[r²SCAN on r²SCAN+rVV10 geometries] a-La2Si2O7, reaction Si-O + H2 → Si-H + H-O of one molecule with one Si-O bond, mean from a sample of 3 typical bonds (remark: barely checked against measurements; a learned potential made the glass; probably about 0.2 eV too low, to judge by coupled cluster on molecules; the search is unsure in glasses with a metal; at some sites the attacked bond doesn't fully break): transition-state energy relative to the gas-phase molecule and pristine glass = 2.64 eV
[DFT-LDA] GaSe-type Ga2SeTe homobilayer with Se-terminated inner faces, Te-terminated outer faces and Ga pairs mid-layer, sliding from the AbbA BccB to the AbbA CaaC stacking, stacking sequence read from the bottom up, capital letters denote anions (remark: not checked against measurements): single-layer 2D elastic constant C11 = 71.2 N/m, single-layer 2D elastic constant C12 = 16.0 N/m
[PBE0-D3(BJ)//ωB97X-D3(BJ)] electron-induced charge-separating dissociation of the isolated Fe(CO)3(pyridine) complex into Fe(CO)3⁻ and pyridine⁺, with the electron scattered, py: pyridine (remark: not checked against measurements; a ground state's spin is unsure): 0 K thermochemical threshold energy = 8.74 eV
[HSE06 hybrid DFT] rhombohedral perovskite lanthanum aluminium oxide, strontium atom occupying a lanthanum lattice site, most favourable atomic arrangement for each defect charge (remark: rough, as the host's stress is far from linear; not checked against measurements): lowest of the three principal elastic dipole components, charge -1, Fermi level pinned to the VBM (positive = lattice dilation) = -0.1 eV, P2 (principal elastic dipole components ordered P1 ≤ P2 ≤ P3, positive = expansive), q = -1, EF = E_VBM = -0.1 eV, P_max(q = -1, EF = E_VBM), largest eigenvalue of the elastic dipole tensor (positive = expansion) = 1.5 eV